Simulation summary

transition-state theory with Eckart tunneling on r2SCAN-D4//ωB97X-D3(BJ) gives the gas-phase oxidative addition Ru(C2H5)Cp(CO) + HBr → RuH(C2H5)CpBr(CO) (remark: the same calculation in ωB97M-V missed its lab check on rates; may be far slower at low pressure) a log10(k∞/cm³ molecule⁻¹ s⁻¹) at 100 °C of -16.3, a log10(k∞/cm³ molecule⁻¹ s⁻¹) at 200 °C of -15.6, a log10(k∞/cm³ molecule⁻¹ s⁻¹) at 300 °C of -15.0 and a log10(k∞/cm³ molecule⁻¹ s⁻¹) at 400 °C of -14.6.
transition-state theory with Eckart tunneling on ωB97M-V//ωB97X-D3(BJ) (ωB97X-V for some structures) gives the metathesis reaction WBr5 + Al(CH3)3 → W(CH3)Br4 + Al(CH3)2Br in the gas phase (remark: not checked against measurements; part of the path wasn't followed, so the barrier may be higher; overstated, as the saddle lies below the reactants; strong spin-orbit coupling is left out) a log10(k∞/cm³ molecule⁻¹ s⁻¹) at 100 °C of -11.3, a log10(k∞/cm³ molecule⁻¹ s⁻¹) at 200 °C of -12.1, a log10(k∞/cm³ molecule⁻¹ s⁻¹) at 300 °C of -12.6 and a log10(k∞/cm³ molecule⁻¹ s⁻¹) at 400 °C of -13.0.
transition-state theory with Eckart tunneling on r2SCAN-D4//ωB97X-D3(BJ) gives the gas-phase ligand exchange MoH(O)2Br + AlH3 → MoH2(O)2 + AlH2Br (remark: not checked against measurements; in ωB97M-V at 300 °C it's limited by collisions, so only an upper bound; overstated, as the saddle lies below the reactants; the pair may be trapped as a complex) a log10(k∞/cm³ molecule⁻¹ s⁻¹) at 100 °C of -9.5, a log10(k∞/cm³ molecule⁻¹ s⁻¹) at 200 °C of -9.4, a log10(k∞/cm³ molecule⁻¹ s⁻¹) at 300 °C of -9.4 and a log10(k∞/cm³ molecule⁻¹ s⁻¹) at 400 °C of -9.4.
transition-state theory with Eckart tunneling on ωB97M-V//ωB97X-D3(BJ) gives the gas-phase protolysis RhCl3 + H2O2 → Rh(OOH)Cl2 + HCl (remark: this method missed its lab check on rates; a ground state's spin is unsure; overstated, as the saddle lies below the reactants) a log10(k∞/cm³ molecule⁻¹ s⁻¹) at 100 °C of -10.1, a log10(k∞/cm³ molecule⁻¹ s⁻¹) at 200 °C of -10.9, a log10(k∞/cm³ molecule⁻¹ s⁻¹) at 300 °C of -11.5 and a log10(k∞/cm³ molecule⁻¹ s⁻¹) at 400 °C of -11.9.